DFT results

| compound | symmetry | case | functional | remark | result |
|---|---|---|---|---|---|
| ordered GeTe₀.₅Se₀.₅ | R3m, No. 160 | F_Se | HSE06 | - | transition level above valence band (+1/0) 0.17 eV; transition level below conduction band (+1/0) 0.28 eV; transition level above valence band (0/-1) 0.23 eV; transition level below conduction band (0/-1) 0.22 eV |
| ordered Hf₀.₅Ti₀.₅O₂ | I4₁/a, No. 88 | Nb_Hf | r2SCAN with HSE06 band edges | further charges may be stable | transition level above valence band (+1/0) 3.62 eV; transition level below conduction band (+1/0) 1.34 eV |
| spinel tin(IV) nitride | - | Sn_N | r2SCAN with HSE06 band edges | - | transition level above valence band (+1/0) 1.63 eV |
| ZnInGaO4 | R3m | Hf on Ga's site | r2SCAN with HSE06 band edges | further charges may be stable | transition level above valence band (+1/0) 2.98 eV |
| rhombohedral LaAlO3 | R-3c | Ca on La's site next to interstitial H | r²SCAN | - | transition level above valence band (0/-2) 3.73 eV |
| Ag₂CdSnSeS₃ | Cm, No. 8 | V_S, 4b (0.37, 0.26, 0.24) | DD-RSH-CAM | further charges may be stable | transition level above valence band (+2/0) 0.46 eV; transition level below conduction band (+2/0) 1.03 eV |
| romarchite (stannous oxide) | - | Snᵢ | HSE06 | further charges may be stable | transition level above valence band (+2/+1) 0.14 eV; transition level below conduction band (+2/+1) 0.20 eV |
| monoclinic gallia | - | Sn_Ga–V_O | r²SCAN | at or just beyond a band edge in HSE06 | transition level above valence band (+1/-1) 3.38 eV |
| ordered Ga₀.₅Al₀.₅Sb | P4̄m2, No. 115 | Sb_Al | HSE06 | further charges may be stable | transition level above valence band (+2/+1) 0.52 eV; transition level below conduction band (+2/+1) 0.58 eV; transition level above valence band (+1/0) 1.04 eV; transition level below conduction band (+1/0) 0.06 eV |
| amorphous Si–N (42.9 at.% Si and 57.1 at.% N) | - | Ni_Si, site-to-site average | HSE06 | this method failed its lab check in oxides; a learned potential made the glass | transition level above valence band (-1/-2) 1.65 eV; transition level below conduction band (-1/-2) 2.56 eV; transition level above valence band (-2/-3) 3.78 eV; transition level below conduction band (-2/-3) 0.43 eV |
| La₄Al₂O₉ | P2₁/c, No. 14 | Co_Al, on the 4e position, fractional coordinates 0.15, 0.19, 0.62 | r2SCAN with HSE06 band edges | - | transition level above valence band (+2/+1) 0.60 eV |
| TbPO4 | I41/amd | C on O's site | r2SCAN with HSE06 band edges | further charges may be stable; 4f levels left out | transition level above valence band (+4/+2) 1.19 eV |
| AlTaO4 | C2/m | Ta vacancy | r2SCAN with HSE06 band edges | - | transition level above valence band (+3/+2) 0.51 eV; transition level below conduction band (+3/+2) 5.24 eV |
| Mg₂TiO₄ (dimagnesium titanate) | P4₁22, No. 91 | V_Ti | r2SCAN with HSE06 band edges | - | transition level above valence band (+2/+1) 0.86 eV; transition level below conduction band (+2/+1) 4.37 eV |
| Ag₂SnTeS₂ | Imm2, No. 44 | F_Te | HSE06 | - | transition level above valence band (+1/0) 0.45 eV; transition level below conduction band (+1/0) 0.49 eV; transition level above valence band (0/-1) 0.61 eV; transition level below conduction band (0/-1) 0.33 eV |
| ZnInGeAs₃ | Cm, No. 8 | V_Zn | HSE06 | - | transition level above valence band (0/-1) 0.03 eV; transition level below conduction band (0/-1) 0.28 eV; transition level above valence band (-1/-2) 0.12 eV; transition level below conduction band (-1/-2) 0.19 eV |